Simulation summary

When Ba2NbO(PO4)2F [P2_1, monoclinic] is calculated with r²SCAN, the ε∞ is 2.94, the ionic dielectric constant is 6.76, the RI is 1.71, the n_max − n_min is 0.036, the optical reflectivity at photon energies below Eg is 0.069 and the electronic part of the polarisability (αel) is 21.6 Å³ per formula unit.